Calculations on Ru2VGe (P4/mmm, no. 123) with r2SCAN yield an interband ε2 at 3 eV of 25 and an interband ε2 at 5 eV of 12. With r2SCAN, we obtain for ScRhCuSi2 (I-4m2, no. 119) an interband ε2 at 0.5 eV of 59, an interband ε2 at 0.75 eV of 46, an interband ε2 at 1 eV of 31, an interband ε2 at 1.25 eV of 24, an interband ε2 at 1.5 eV of 17 and an interband ε2 at 2 eV of 14. Calculations on Sc6Ru5In (Immm, no. 71) with r2SCAN yield an interband ε2 at 3 eV of 14 and an interband ε2 at 5 eV of 11. Calculations on Sc5HfPd4 (P4/mmm, no. 123) with r2SCAN yield an interband ε2 at 3 eV of 5.7 and an interband ε2 at 5 eV of 12. With r2SCAN, we obtain for Ti2NiRh2 (Cmc2_1, no. 36) an interband ε2 at 3 eV of 25 and an interband ε2 at 5 eV of 10. Calculations on SrAu6Ge3 (R3, no. 146) with r2SCAN yield an interband ε2 at 3 eV of 12 and an interband ε2 at 5 eV of 5.1. Calculations on ScHfSb2 (R-3m, no. 166) with r2SCAN yield an interband ε2 at 3 eV of 14 and an interband ε2 at 5 eV of 9.4. With r2SCAN, we obtain for Ca2Pt2In3Sn (Cm, no. 8) an interband ε2 at 3 eV of 13 and an interband ε2 at 5 eV of 6.0. With r2SCAN+rVV10, we obtain for MgZrBi2 (P4/mmm, no. 123) an interband ε2 at 0.5 eV of 47, an interband ε2 at 0.75 eV of 47, an interband ε2 at 1 eV of 46, an interband ε2 at 1.25 eV of 26, an interband ε2 at 1.5 eV of 19 and an interband ε2 at 2 eV of 18. Calculations on Mg3Pd2Al7 (R-3m) with r2SCAN yield an interband ε2 at 0.5 eV of 137, an interband ε2 at 0.75 eV of 75, an interband ε2 at 1 eV of 42, an interband ε2 at 1.25 eV of 31, an interband ε2 at 1.5 eV of 32 and an interband ε2 at 2 eV of 27. Calculations on Ca2Pd4SnSi3 (P-4m2, no. 115) with r2SCAN yield an interband ε2 at 0.5 eV of 49, an interband ε2 at 0.75 eV of 52, an interband ε2 at 1 eV of 40, an interband ε2 at 1.25 eV of 28, an interband ε2 at 1.5 eV of 21 and an interband ε2 at 2 eV of 11. With r2SCAN, we obtain for ScMgZrCu (P4mm, no. 99) an interband ε2 at 3 eV of 9.5 and an interband ε2 at 5 eV of 5.4. With r2SCAN, we obtain for Pd2Ag4Au3 (C2/m, no. 12) an interband ε2 at 0.5 eV of 87, an interband ε2 at 0.75 eV of 30, an interband ε2 at 1 eV of 22, an interband ε2 at 1.25 eV of 16, an interband ε2 at 1.5 eV of 14 and an interband ε2 at 2 eV of 12. Calculations on La6PTe3S2 (C2/m, no. 12) with r2SCAN+rVV10 yield an interband ε2 at 3 eV of 4.9 and an interband ε2 at 5 eV of 8.1. Calculations on LaMnAuGe2 (I-4m2, no. 119) with r2SCAN yield an interband ε2 at 3 eV of 15 and an interband ε2 at 5 eV of 8.7. Calculations on Sr2Cu4GaSn3 (P-4m2, no. 115) with r2SCAN yield an interband ε2 at 3 eV of 8.5 and an interband ε2 at 5 eV of 5.9. With r2SCAN, we obtain for Zr4InC2Bi (P-6m2, no. 187) an interband ε2 at 3 eV of 12 and an interband ε2 at 5 eV of 11. With r2SCAN, we obtain for MnAu4Bi (P4/mmm, no. 123) an interband ε2 at 0.5 eV of 74, an interband ε2 at 0.75 eV of 50, an interband ε2 at 1 eV of 38, an interband ε2 at 1.25 eV of 38, an interband ε2 at 1.5 eV of 33 and an interband ε2 at 2 eV of 18. With r2SCAN, we obtain for CaAuAl3 (I4mm) an interband ε2 at 3 eV of 16 and an interband ε2 at 5 eV of 4.0. With r2SCAN, we obtain for Ti2CoNi (P4/mmm, no. 123) an interband ε2 at 3 eV of 25 and an interband ε2 at 5 eV of 11. Calculations on ZrGeAs (Pnma, no. 62) with r2SCAN yield an interband ε2 at 3 eV of 23 and an interband ε2 at 5 eV of 16. With r2SCAN, we obtain for Mo3NiPtN (P2_13, no. 198) an interband ε2 at 0.5 eV of 126, an interband ε2 at 0.75 eV of 72, an interband ε2 at 1 eV of 58, an interband ε2 at 1.25 eV of 50, an interband ε2 at 1.5 eV of 51 and an interband ε2 at 2 eV of 40. Calculations on Mg3RhAu2Ga3 (P-62m, no. 189) with r2SCAN yield an interband ε2 at 0.5 eV of 97, an interband ε2 at 0.75 eV of 43, an interband ε2 at 1 eV of 44, an interband ε2 at 1.25 eV of 34, an interband ε2 at 1.5 eV of 28 and an interband ε2 at 2 eV of 17. Calculations on Hf3Ru5B2 (P4/mbm, no. 127) with r2SCAN yield an interband ε2 at 3 eV of 25 and an interband ε2 at 5 eV of 13. Calculations on Ti3Rh4In (R-3m, no. 166) with r2SCAN yield an interband ε2 at 3 eV of 25 and an interband ε2 at 5 eV of 11. With r2SCAN, we obtain for RhGa3 (Cmcm) an interband ε2 at 0.5 eV of 13, an interband ε2 at 0.75 eV of 19, an interband ε2 at 1 eV of 27, an interband ε2 at 1.25 eV of 25, an interband ε2 at 1.5 eV of 34 and an interband ε2 at 2 eV of 21. With r2SCAN, we obtain for LaNiCuSi2 (I-4m2, no. 119) an interband ε2 at 3 eV of 14 and an interband ε2 at 5 eV of 11. With r2SCAN+rVV10, we obtain for LiTlTeSe3 (Cmcm, no. 63) an interband ε2 at 3 eV of 13 and an interband ε2 at 5 eV of 6.8. With r2SCAN, we obtain for TaRuSi (Pnma, no. 62) an interband ε2 at 0.5 eV of 29, an interband ε2 at 0.75 eV of 23, an interband ε2 at 1 eV of 28, an interband ε2 at 1.25 eV of 29, an interband ε2 at 1.5 eV of 32 and an interband ε2 at 2 eV of 24. Calculations on Pt15ZnSn4 (P4/mmm, no. 123) with r2SCAN yield an interband ε2 at 0.5 eV of 25, an interband ε2 at 0.75 eV of 20, an interband ε2 at 1 eV of 26, an interband ε2 at 1.25 eV of 35, an interband ε2 at 1.5 eV of 39 and an interband ε2 at 2 eV of 41. With r2SCAN, we obtain for BaLaGa4 (Immm, no. 71) an interband ε2 at 0.5 eV of 37, an interband ε2 at 0.75 eV of 35, an interband ε2 at 1 eV of 23, an interband ε2 at 1.25 eV of 22, an interband ε2 at 1.5 eV of 19 and an interband ε2 at 2 eV of 12. With r2SCAN, we obtain for PdPtZn2 (P4/mmm, no. 123) an interband ε2 at 0.5 eV of 22, an interband ε2 at 0.75 eV of 15, an interband ε2 at 1 eV of 12, an interband ε2 at 1.25 eV of 13, an interband ε2 at 1.5 eV of 12 and an interband ε2 at 2 eV of 12.